Simulation summary

1. Ga₂Mn₃V₃N₂ (space group P4̄m2, no. 115): DFT (PBEsol) mean density of states in a window of roughly ±0.2 eV centred on E_F 0.854 states/eV per atom, spin polarization around the Fermi energy -3.84 %, largest atomic spin magnetic moment 2.112 Bohr magnetons
2. Ni₃Si₅Sb (space group P3m1, no. 156): DFT-LDA mean density of states in a window of roughly ±0.2 eV centred on E_F 0.222 states/eV per atom
3. Hg₂Li (space group P6/mmm, no. 191): DFT-LDA mean density of states in a window of roughly ±0.2 eV centred on E_F 0.306 states/eV per atom
4. FeRu₂LaO₆ (space group R3, no. 146): DFT (r2SCAN) mean density of states in a window of roughly ±0.2 eV centred on E_F 0.985 states/eV per atom, spin polarization around the Fermi energy 2.50 %, largest atomic spin magnetic moment 3.877 Bohr magnetons
5. CuSn₂CdO₄ (space group P4mm, no. 99), external pressure of 3 GPa: optB88-vdW (remark: doubtful) mean density of states in a window of roughly ±0.2 eV centred on E_F 0.221 states/eV per atom
6. VN (space group P63mc): DFT (PBEsol) mean density of states in a window of roughly ±0.2 eV centred on E_F 0.468 states/eV per atom, avg. Fermi velocity v_F 2.275 10⁵ m/s, total energy with respect to the WC structure type 437.6 meV per atom
7. Mo₂TaCN₂ (space group Cm, no. 8), -0.8% biaxial strain parallel to (100): DFT (PBEsol) mean density of states in a window of roughly ±0.2 eV centred on E_F 0.291 states/eV per atom, E_strained − E_unstrained 3.320 meV per atom, ⟨σ_∥⟩ (tension positive) -6.299 GPa
8. Ta₂Ni (space group Fm3̄m, no. 225), uniaxial strain ε = -1.6% along [001]: DFT (PBEsol) mean density of states in a window of roughly ±0.2 eV centred on E_F 1.205 states/eV per atom, E_strained − E_unstrained 1.997 meV per atom, uniaxial stress (+ tensile, − compressive) -2.559 GPa
9. CuSrSb (space group P6₃/mmc, no. 194), uniaxial strain ε = +2% along [0001]: DFT (PBEsol) (remark: doubtful) mean density of states in a window of roughly ±0.2 eV centred on E_F 0.115 states/eV per atom
10. Li₂NCl (space group P6̄m2, no. 187): DFT-LDA mean density of states in a window of roughly ±0.2 eV centred on E_F 0.149 states/eV per atom
11. Mn₂LuSi₂ (space group I4/mmm, no. 139): WC mean density of states in a window of roughly ±0.2 eV centred on E_F 0.569 states/eV per atom, spin polarization around the Fermi energy -4.93 %, largest atomic spin magnetic moment 1.883 Bohr magnetons
12. TaBiSe₄ (space group P6̄m2, no. 187), +1.5% biaxial strain parallel to (0001): DFT-LDA mean density of states in a window of roughly ±0.2 eV centred on E_F 0.734 states/eV per atom